Simulation summary

According to r2SCAN, Sc<sub>3</sub>ZnC in Imma has an electrical resistivity of a square nanowire 8 nm wide at 300 K (r2SCAN, with any SOC correction) of 157.1 μΩ cm, a τ<sub>Drude</sub> (300 K, r2SCAN, SOC-corrected where applicable) of 6.2 fs, a phonon-limited resistivity at 77 K from the Ziman formula (r2SCAN, including any spin-orbit correction) of 28.69 μΩ cm, a r2SCAN plasma energy including any spin-orbit correction of 2.08 eV, a phonon-limited TCR at 300 K of 0.379 % per K and a resistivity along the most resistive direction divided by that along the least resistive (r²SCAN, any spin-orbit correction included) of 2.03.
According to r2SCAN, for the best-conducting or the mean polarisation, Ti<sub>5</sub>Tl in R32 (remark: above a zero of ε1 at 0.26 eV that is too damped to count) has a lowest plasmon energy (best-conducting or mean polarization) of 16.38 eV.
According to r2SCAN, the (131) surface plane of LaCu<sub>4</sub>Al in Cmmm has a surface energy of 1.33 J/m^2.
According to r2SCAN, SrGe<sub>2</sub> in I4<sub>1</sub>/amd has a heat of formation of -0.54 eV atom⁻¹.
According to an index that was given by hand, FeSi in Pm-3m (gap: HSE06) (remark: with an index that was given by hand) has a best focus (BF) difference between two pitches on the photomask of 8.7 nm, a thickness for OD 3 at 193 nm of 47 nm, a dense-line contrast of the mask of 98.5 %, a film refractive index at 193 nm of 6.20 and a film extinction coefficient at 193 nm of 1.89.
At the r2SCAN level, TaRhGa in Pnma shows a net spin moment of 0.00 μ_B/atom.
At the r2SCAN level, the (11-1) surface plane of Li<sub>3</sub>TaO<sub>4</sub> in P2/c shows a surface energy of 0.79 J/m^2.
At the r2SCAN level, the (110) surface plane of Mg<sub>2</sub>InSbN<sub>4</sub> in Pmn2<sub>1</sub> shows a surface energy of 1.42 J/m^2.